r2SCAN with semicore states gives an In atom (bonded to 6 O at 2.11 to 2.36 Å) in a-InGaZnO4 obtained at a quenching rate of 270 K ps⁻¹ (pristine, quenched model 7) (remark: such values missed their lab check, which had only other elements; a learned potential made the glass; the sign means little, as η is near 1) a ¹¹⁵In NQCC (C_Q) of 145 MHz.